Calculated properties

compound, space group, theory, calculated electronic band gap [eV]
MnCo2In4, "P4/mmm, No. 123", DFT (r2SCAN), 0.00